Computed values

Task: estimate the transition-state theory on optB88-vdW//r2SCAN+rVV10 (no better than guessing on published processes) result for the initial uptake of dicarbonyl(methylcyclopentadienyl)(nitrosyl)molybdenum with no inhibitor on model Cu native oxide (Cu2O(100), [μ-OH] = 5.6 nm⁻²) vs. a-SiO2 ([OH] = 4.1 nm⁻²) (at 10 Pa precursor) (remark: r2SCAN+rVV10 missed its lab check on sticking probabilities; first steps on ideal surfaces, not a film's selectivity; one patch of a glass that a learned potential made; the slab has a lower form; this approach missed its lab check on selectivity).
Answer: orders of magnitude in uptake-rate ratio, oxidized Cu over SiO2, at 250 °C 1.4 and orders of magnitude in uptake-rate ratio, oxidized Cu over SiO2, at 350 °C 1.1